Calculated properties

Q: What does r2SCAN+rVV10 give for ErKTe2 (R-3m) (at 300 K)?
A: The frequency below which heat is carried (50%) is 53 cm-1 and the frequency below which heat is carried (90%) is 112 cm-1.

Task: estimate the r2SCAN+U+rVV10 result for manganese dibromide (MnBr2) (P-3m1) (at 300 K).
Answer: frequency below which heat is carried (50%) 48 cm-1 and frequency below which heat is carried (90%) 101 cm-1

Task: estimate the r2SCAN+rVV10 result for PdO2 (P63mc) (at 600 K).
Answer: frequency below which heat is carried (50%) 139 cm-1 and frequency below which heat is carried (90%) 251 cm-1

Task: estimate the r²SCAN result for Ba3O9TiZr2 (P-3m1) (at 300 K).
Answer: frequency below which heat is carried (50%) 100 cm-1 and frequency below which heat is carried (90%) 265 cm-1

Q: What does r²SCAN give for Ge2Nb2Ru3 (R3m) (at 300 K)?
A: The frequency below which heat is carried (50%) is 97 cm-1 and the frequency below which heat is carried (90%) is 200 cm-1.

Q: What does r2SCAN+U give for iron(III) selenite (Fe2(SeO3)3) (P6_3/m) (at 600 K)?
A: The frequency below which heat is carried (50%) is 43 cm-1 and the frequency below which heat is carried (90%) is 138 cm-1.

Q: What does r2SCAN+rVV10 give for PdSe6Br2 (P-1) (at 300 K)?
A: The frequency below which heat is carried (50%) is 31 cm-1 and the frequency below which heat is carried (90%) is 90 cm-1.

Task: estimate the r²SCAN result for fluorcaphite (Ca4FO12P3Sr) (at 300 K).
Answer: frequency below which heat is carried (50%) 60 cm-1 and frequency below which heat is carried (90%) 205 cm-1

Q: What does r²SCAN give for BaBe2N2 (I4/mcm) (at 300 K)?
A: The frequency below which heat is carried (50%) is 269 cm-1 and the frequency below which heat is carried (90%) is 540 cm-1.

Task: estimate the r2SCAN+rVV10 result for ZnIn2Te2Se2 (P1) (at 300 K).
Answer: frequency below which heat is carried (50%) 30 cm-1 and frequency below which heat is carried (90%) 56 cm-1

Task: estimate the r2SCAN+rVV10 result for rock-salt strontium monotelluride (Fm-3m) (at 600 K).
Answer: frequency below which heat is carried (50%) 59 cm-1 and frequency below which heat is carried (90%) 93 cm-1

Task: estimate the r²SCAN result for gadolinium metaborate (GdB3O6) (C2/c) (at 600 K).
Answer: frequency below which heat is carried (50%) 246 cm-1 and frequency below which heat is carried (90%) 862 cm-1

Q: What does r²SCAN give for Bi2FePtZr2 (I-42d) (at 300 K)?
A: The frequency below which heat is carried (50%) is 48 cm-1 and the frequency below which heat is carried (90%) is 100 cm-1.

Q: What does r²SCAN give for Tb3WO6(BO3) (P63) (at 300 K)?
A: The frequency below which heat is carried (50%) is 47 cm-1 and the frequency below which heat is carried (90%) is 134 cm-1.

Q: What does r2SCAN+rVV10 give for La3MnS6 (Cmc2_1) (at 300 K)?
A: The frequency below which heat is carried (50%) is 34 cm-1 and the frequency below which heat is carried (90%) is 83 cm-1.

Task: estimate the r²SCAN result for platinum(II) sulfate (PtSO4) (P4_2/m) (at 300 K).
Answer: frequency below which heat is carried (50%) 60 cm-1 and frequency below which heat is carried (90%) 135 cm-1

Task: estimate the r²SCAN result for FO4PTi (C2/c) (at 600 K).
Answer: frequency below which heat is carried (50%) 90 cm-1 and frequency below which heat is carried (90%) 359 cm-1

Q: What does r²SCAN give for Yb(SeO3)Cl (Pnma) (at 300 K)?
A: The frequency below which heat is carried (50%) is 44 cm-1 and the frequency below which heat is carried (90%) is 144 cm-1.

Task: estimate the r2SCAN+U result for MnO5PZn (C2/c) (at 300 K).
Answer: frequency below which heat is carried (50%) 131 cm-1 and frequency below which heat is carried (90%) 547 cm-1

Q: What does r²SCAN give for Ba4GaO8Ta (Cmmm) (at 600 K)?
A: The frequency below which heat is carried (50%) is 52 cm-1 and the frequency below which heat is carried (90%) is 280 cm-1.

Q: What does r2SCAN+U give for Cr2NiO6Ti (R3) (at 300 K)?
A: The frequency below which heat is carried (50%) is 88 cm-1 and the frequency below which heat is carried (90%) is 204 cm-1.

Q: What does r²SCAN give for AgBa2O6Ta (Fm-3m) (at 300 K)?
A: The frequency below which heat is carried (50%) is 75 cm-1 and the frequency below which heat is carried (90%) is 217 cm-1.

Q: What does r²SCAN give for stannite copper cadmium germanium sulfide (at 300 K)?
A: The frequency below which heat is carried (50%) is 37 cm-1 and the frequency below which heat is carried (90%) is 66 cm-1.

Task: estimate the r²SCAN result for C12A7 electride (C12A7:e-) (at 600 K).
Answer: frequency below which heat is carried (50%) 61 cm-1 and frequency below which heat is carried (90%) 110 cm-1

Task: estimate the r²SCAN result for Li4N2Sr (I4_1/amd) (at 300 K).
Answer: frequency below which heat is carried (50%) 110 cm-1 and frequency below which heat is carried (90%) 373 cm-1

Q: What does r2SCAN+rVV10 give for PS2ScSe2 (P-1) (at 600 K)?
A: The frequency below which heat is carried (50%) is 33 cm-1 and the frequency below which heat is carried (90%) is 89 cm-1.

Task: estimate the r²SCAN result for CuAuF4 (P-1) (at 300 K).
Answer: frequency below which heat is carried (50%) 42 cm-1 and frequency below which heat is carried (90%) 169 cm-1

Task: estimate the r²SCAN result for IrN2 (P21/c) (at 300 K).
Answer: frequency below which heat is carried (50%) 122 cm-1 and frequency below which heat is carried (90%) 210 cm-1

Q: What does r2SCAN+U give for AlGa2O6V (C2/c) (at 600 K)?
A: The frequency below which heat is carried (50%) is 78 cm-1 and the frequency below which heat is carried (90%) is 214 cm-1.

Task: estimate the r²SCAN result for KMgP (P4/nmm) (at 600 K).
Answer: frequency below which heat is carried (50%) 70 cm-1 and frequency below which heat is carried (90%) 220 cm-1

Task: estimate the r2SCAN+U result for CrWO3 (P21/c) (at 600 K).
Answer: frequency below which heat is carried (50%) 66 cm-1 and frequency below which heat is carried (90%) 133 cm-1

Task: estimate the r²SCAN result for FeSe5Th2 (C2/c) (at 300 K).
Answer: frequency below which heat is carried (50%) 34 cm-1 and frequency below which heat is carried (90%) 90 cm-1